Calculated properties

W (wolfram) (space group #223), Hf diffusion via vacancies, substitutional on the W site, paired with V_W / DFT (r2SCAN) / QTAIM (Bader) net atomic charge of Hf at the saddle point 1.21 e / Hf magnetic moment at the saddle point 0 Bohr magnetons / relaxation volume at the saddle point -1.6 Å3 / closest Hf-W contact in the saddle-point configuration 2.58 Å
otherwise hydrogen-terminated Si(001)-2×1 surface, reaction F* + H* → HF(g) (recombinative desorption) at facing atoms of two dimer rows (Si-F and Si-H), cell area 2.36 nm² / rev-vdW-DF2//r2SCAN+rVV10 (remark: r2SCAN+rVV10 missed its lab check on barriers) / activation energy 2.97 eV / backward activation energy from the adsorbed product complex 0.00 eV / maximum rise in energy from any state to a later one on the full reaction and desorption profile 3.28 eV
gaseous NC4H8, name: the neutral radical of the pyrrolidino ligand / G0W0@ωB97X-D3(BJ)//ωB97X-D3(BJ) (remark: not checked against measurements) / ionization energy of occupied level 19, counted from the highest, degenerate levels grouped 27.9 eV / ionization energy of occupied level 20, counted from the highest, degenerate levels grouped 28.5 eV
bare Ni(111), band of the symmetric Ni-Mo stretch of Mo bonded to Cl, three Ni and two O (mixed with the motion of the slab's own bonds; one mode per cell) at the reacting site after the step MoO2Cl2 → MoO2Cl* + Cl*, 0.8 nm² cell / rev-vdW-DF2 (remark: the product may have lower forms) / d_avg of the bonds involved in the stretching mode 2.378 Å
interstitial-type O defect near the boundary of non-crystalline HfO2 on non-crystalline InGa3Zn2O8, z = 4.1 Å into a-HfO2 (z = 0 at interface 2), bonding neighbors: q = 0, 2 Hf + 1 O, and q = -2, 5 Hf / TASK (remark: one site in one model; not converged with the cell's size; its depth differs with its charge; the same calculation in HSE06 missed its lab check) / Fermi level above the amorphous InGa3Zn2O8 VBM at which charge states 0 and -2 have equal formation energy 0.71 eV
LiTaO3 (lithium metatantalate) (space group #161), (10-11) cleavage, LiNbO3 structure type, corrugated cleavage plane, 0.60 Å interlock, both surfaces O-terminated / PBEsol on rescaled r2SCAN geometries (remark: not checked against measurements; may depend on the slab's thickness; this cut was chosen for its relaxed work, and a flat one may break fewer bonds) / rigid W_sep (both faces together, unrelaxed) 5.64 J/m2
hydroxylated (-111) surface of monoclinic HfO2 with 2.3 terminal OH/nm² and 2.3 bridging OH/nm², band of the bend of OH bonded to two Hf (the 6th highest in wavenumber of 7 such; 2 modes per cell) at the reacting site before the step O-H* + O-Hf(OH)3* → (O)2Hf(OH)2* + H2O (earlier: HfCl4 binds at O-H and loses Cl as HCl, then H2O replaces the grafted group's Cl with OH, releasing HCl (three times)), 1.3 nm² surface cell / r2SCAN+rVV10 / fraction of the band's vibrational character from the assigned motion 34 %
amorphous In-Zn-O with In:Zn = 1:2, O atom (bonded to 3 In and 1 Zn; 3.46 Å from the defect) at an O vacancy (charge +2; the missing O was bonded to 2 In and 2 Zn; nearest metals Zn at 2.3 Å, Zn at 2.3 Å, In at 2.7 Å, In at 3.0 Å and Zn at 3.0 Å) / DFT (r2SCAN) (remark: not checked against measurements; a learned potential made the glass; without the cell's charged background, about 0.2 eV higher per unit of positive charge; with the core hole its sign may differ) / O 1s binding energy shift in the initial-state approximation, relative to the O mean in the pristine film 0.11 eV / initial-state oxygen 1s core-electron binding energy minus that of the same atom without the defect 0.27 eV
the gas-phase protolysis BCl2CH3 + HCl → BCl3 + CH4 / CCSD(T)//ωB97X-D3(BJ) (remark: the same calculation in ωB97M-V missed its lab check on activation energies) / singlet TS enthalpy relative to isolated reactants (T = 298 K) 135.4 kJ mol⁻¹
gaseous Se(NEt2)(OH)⁺, doublet, cation of: (diethylamido)(hydroxo)selenium / ωB97X-D3(BJ) (remark: the ion is at best metastable) / stockholder (Hirshfeld) charge on Se 0.49 e / total Hirshfeld charge of the N(C2H5)2 fragment 0.48 e / Hirshfeld charge of the hydroxo ligand 0.03 e / integrated spin density on the Se atom (Hirshfeld partitioning) 0.39 / Hirshfeld spin population of the diethylamido group 0.57 / Hirshfeld spin density on the hydroxide ligand 0.04
α-quartz SiO2(0001) with 9.7 geminal silanols per nm², ordered monolayer of the aminosilane C10H12F5NSi (O-H* + R-SiMe2(NMe2) → O-SiMe2R* + HNMe2, R = pentafluorophenyl), 3.25 molecules per nm², 2 per cell / rev-vdW-DF2 (remark: includes a rearrangement of the surface) / average number of bonds between adsorbate and surface, Nb 1 per molecule / avg. bond length, adsorbate Si to substrate O 1.69 Å
NiSi (nickel monosilicide) (space group #62), Hf diffusion via vacancies, Ni-site species + V_Ni pair, cell setting with b < a < c / DFT (r2SCAN) / QTAIM (Bader) net atomic charge of Hf at the saddle point 1.47 e / Hf magnetic moment at the saddle point 0 Bohr magnetons / relaxation volume at the saddle point 13.3 Å3 / closest Hf-Si contact in the saddle-point configuration 2.51 Å / closest Hf-Ni contact in the saddle-point configuration 2.64 Å